First-principles data

La₂GaN₃ (C2/c, #15), at 300 K / r2SCAN meta-GGA / median free path (heat carriers) 30 nm / median speed (heat carriers) 2.8 km/s / median lifetime (heat carriers) 8.0 ps
cubic Hf3N4 (I-43d) / r2SCAN meta-GGA / strongest infrared line 319 cm-1 / strongest infrared line's intensity 9285 km/mol / total infrared intensity 13162 km/mol / highest polar longitudinal frequency 636 cm-1
K₃SbSe₄ (potassium tetraselenoantimonate) (R3c, #161), electrons as charge carriers / r²SCAN+SOC / Seebeck coefficient at 600 K (doping 1e+18 per cm³) -554 μV/K / Seebeck coefficient at 600 K (doping 1e+19 per cm³) -357 μV/K / Seebeck coefficient at 600 K (doping 1e+20 per cm³) -177 μV/K / Seebeck coefficient at 600 K (doping 1e+21 per cm³) -66 μV/K
CdS (cadmium(II) sulfide) (P6₃mc, #186) / r²SCAN+SOC / undoped Seebeck coefficient (a, 900 K) -662 μV/K
Ba₃Sc₂O₅S (P4/mmm, #123), electrons as charge carriers / HSE06+SOC / Seebeck coefficient at 300 K (doping 1e+18 per cm³) -437 μV/K / Seebeck coefficient at 300 K (doping 1e+19 per cm³) -244 μV/K / Seebeck coefficient at 300 K (doping 1e+20 per cm³) -94 μV/K / Seebeck coefficient at 300 K (doping 1e+21 per cm³) -32 μV/K
Ba2Mg2As2O (C2/m), at 300 K / r2SCAN meta-GGA / frequency below which heat is carried in 100 nm grains (50%) 54 cm-1 / frequency below which heat is carried in 100 nm grains (90%) 160 cm-1
Y4MnS7 (Cm) / HSE06 hybrid DFT / electronic permittivity 6.26 / refractive index 2.50 / birefringence 0.077 / reflectance below the gap 0.184 / electronic polarisability 40.2 Å³ per formula unit
Na₂Mo₂O₇ (disodium dimolybdate) (Cmce, #64), at 300 K / r2SCAN meta-GGA / cubic forces at classical thermal displacements percent of harmonic 15 / four phonon percent of heat carrying phonons scattering 14 / tunnelling percent of conductivity 26
AgCu₂PS₄ (I4̄2m, #121) / r2SCAN meta-GGA / largest longitudinal e 0.33 C/m² / largest longitudinal d 5.2 pC/N / largest shear d 11.8 pC/N / size of hydrostatic d 0.0 pC/N / largest longitudinal g 57.1 mV m/N / largest thickness coupling k2 1.0 %
altaite (lead monotelluride), free holes / r²SCAN+SOC (remark: The undoped crystal's own electrons and holes change the coefficient by 10 μV/K or more up to 10¹⁸ per cm³ at 300 K, up to 10¹⁹ at 600 K and up to 10²⁰ at 900 K, and the second set's often at heavier doping and lower temperature too. Those values hang on the gap, and on giving electrons and holes the same relaxation time. r2SCAN usually makes a gap too narrow. HSE06 gives these bands a gap of 0.19 eV) / Seebeck coefficient at 900 K (doping 1e+18 per cm³) 7 μV/K / Seebeck coefficient at 900 K (doping 1e+19 per cm³) 81 μV/K / Seebeck coefficient at 900 K (doping 1e+20 per cm³) 268 μV/K / Seebeck coefficient at 900 K (doping 1e+21 per cm³) 147 μV/K
Ba₄Ti₃O₁₀ (I4/mmm, #139), free holes / r²SCAN+SOC / highest power factor over relaxation time (300 K) 18 ×10¹⁰ W/(m K² s) / highest power factor over relaxation time (600 K) 34 ×10¹⁰ W/(m K² s) / highest power factor over relaxation time (900 K) 43 ×10¹⁰ W/(m K² s)
α-dimagnesium tricarbide, inner-shell 1s electrons of C atoms / HSE06 hybrid DFT / binding energy from the valence band top 282.38 eV
hexagonal molybdenum(IV) telluride, inner-shell 3d5/2 electrons of Te atoms / HSE06 hybrid DFT / binding energy from the valence band top 569.36 eV
Rb₃TaS₄ (Pnma, #62), at 300 K / r²SCAN+rVV10 / cubic forces at classical thermal displacements percent of harmonic 20 / four phonon percent of heat carrying phonons scattering 25 / tunnelling percent of conductivity 49
La7Pd3 (P63mc) / r2SCAN meta-GGA / phonon energy below which half of the resistivity at 77 K lies 6.9 meV
wurtzite ZnTe (P63mc), electrons / r²SCAN+SOC / highest power factor over relaxation time (300 K) 20 ×10¹⁰ W/(m K² s) / highest power factor over relaxation time (600 K) 73 ×10¹⁰ W/(m K² s) / highest power factor over relaxation time (900 K) 130 ×10¹⁰ W/(m K² s)
BaCe₂O₄ (Pnma, #62) / r²SCAN+U and HSE06 / electronic permittivity 4.07 / ionic permittivity 19.5 / refractive index 2.02 / birefringence 0.038 / reflectance below the gap 0.114 / electronic polarisability 14.8 Å³ per formula unit
DyMgIn (P6̄2m, #189) / r2SCAN meta-GGA / plasma energy (a) 1.4 eV / plasma energy (c) 2.4 eV
La2HfO5 (C2/c), electrons / HSE06+SOC / Seebeck coefficient at 300 K (doping 1e+18 per cm³) -461 μV/K / Seebeck coefficient at 300 K (doping 1e+19 per cm³) -267 μV/K / Seebeck coefficient at 300 K (doping 1e+20 per cm³) -102 μV/K / Seebeck coefficient at 300 K (doping 1e+21 per cm³) -20 μV/K
LiCoAs (P4/nmm, #129) / r2SCAN meta-GGA / mean phonon frequency (Li) 297 cm-1 / mean phonon frequency (Co) 207 cm-1 / mean phonon frequency (As) 175 cm-1
K2FeP2O7 (P-421m) / r²SCAN+U / rms displacement at 298 K (O, c) 0.118 Å / rms displacement at 298 K (O, perpendicular to c) 0.129 Å
MnPS₃ (manganese thiophosphate) (P3̄1m, #162) / r²SCAN+rVV10 / isochoric specific heat at 298 K 0.586 J/(g K)
CaAg2O4 (I41/a) / r2SCAN meta-GGA / vibrational free energy (50 K) 62 meV/atom / vibrational free energy (100 K) 60 meV/atom / vibrational free energy (200 K) 50 meV/atom / vibrational free energy (298 K) 33 meV/atom / vibrational free energy (600 K) -57 meV/atom / vibrational free energy (1000 K) -233 meV/atom
hexagonal barium diiodide, at 300 K / r²SCAN+rVV10 / lattice thermal conductivity 0.40 W/(m K) / isotopically pure lattice thermal conductivity 0.40 W/(m K) / lattice thermal conductivity in 100 nm grains 0.37 W/(m K) / lattice thermal diffusivity 0.40 mm²/s / isochoric heat capacity 0.99 MJ/(m³ K) / heat capacity weighted anharmonic linewidth percent of frequency 6.9